one Cl atom replacing one O atom in a-InGaZnO4 cooled at a rate of 3 K ps⁻¹, original O-site coordination: 1 Ga + 2 In at 1.84, 2.06 and 2.12 Å, respectively | DD-PBE0 (remark: a learned potential made the glass; not checked against measurements; one site in one model; the ion has left its site, so it's more like an interstitial near a neutral vacancy; includes a lasting rearrangement of the glass) | (+/-) CTL below the CBM: -0.29 eV